1. subsurface interstitial O in stepped Ru(10-15), areal oxygen concentration 1.0 nm⁻², lowest-energy configuration with the atom in the first 2.15 Å below the surface: rev-vdW-DF2 lowest of the three vibrational frequencies of O (host atoms fixed) 225 1/cm, vibrational wavenumber of O in the frozen host (intermediate mode of three) 564 1/cm, frequency ν of the stiffest of the three localized O modes with the host held fixed 618 1/cm
2. the transition state for diffusion of O into the stepped Ir(211) surface, the most weakly bound atom of an adsorbed layer of 9.6 O atoms/nm² (7 per cell), with the others left on the surface, between its most stable site on the surface and that up to 2.15 Å deep: rev-vdW-DF2 (remark: rough, as the saddle is mainly a motion of other atoms; the saddle leads to a state with another adatom moved) lower of the two O vibrational frequencies perpendicular to the path (host atoms fixed) 537 1/cm, frequency ν of the stiffer of the two O vibrations perpendicular to the diffusion path, host held fixed 594 1/cm
3. subsurface interstitial O under the Al-terminated Al3Ta(110) surface, the most weakly bound atom of an adsorbed layer of 10.0 O atoms/nm² (7 per cell), with the others left on the surface, most stable site 2.15 to 5 Å deep: rev-vdW-DF2 lowest of the three vibrational frequencies of O (host atoms fixed) 285 1/cm, vibrational wavenumber of O in the frozen host (intermediate mode of three) 358 1/cm, frequency ν of the stiffest of the three localized O modes with the host held fixed 477 1/cm
4. subsurface interstitial O under the Al-terminated θ-CuAl2(001) surface, the most weakly bound atom of an adsorbed layer of 5.5 O atoms/nm² (4 per cell), with the others left on the surface, most stable site 2.15 to 4.3 Å deep: rev-vdW-DF2 lowest of the three vibrational frequencies of O (host atoms fixed) 357 1/cm, vibrational wavenumber of O in the frozen host (intermediate mode of three) 394 1/cm, frequency ν of the stiffest of the three localized O modes with the host held fixed 506 1/cm